compound  symmetry  case  method  remark  harmonic wavenumber [cm-1]
HfZrO4  Pc  interstitial O next to interstitial O, polar orthorhombic phase, Hf and Zr in alternate (001) planes, charge 0, at a 3-fold site of O, C1 symmetry, local vibrational mode: the highest of 2, mainly a stretch of O-O  PBEsol at r2SCAN's lattice  its lab check passed, but had no case like this; the structure may be metastable in r2SCAN  912